Calculated properties

When Fe6IrSi (P4/mmm, #123) is calculated with r²SCAN, for the best-conducting or the mean polarisation (remark: above a zero of ε1 at 7.28 eV that is too damped to count), the energy of the lowest plasmon for the best-conducting or the mean polarisation is 17.64 eV. We ran r²SCAN on PrGaTe2 (P21/m, #11) and found that its volume is 29.2 Å³ per atom. We ran r²SCAN+rVV10, with independent particles on Sb5Se (Imm2, #44) and found that its film's extinction coefficient k at 365 nm is 3.24 and its film's refractive index n at 365 nm is 0.98. When kesterite Cu2ZnSnSe4 (I-4, #82) is calculated with r²SCAN+rVV10, the density is 5.72 g/cm³, the energy above competing phases is 8 meV/atom and the cohesive energy is 3.49 eV/atom. When Cu2ZnSnSe4 (I-4) is measured, the density is 5.689 g/cm³ (tetragonal).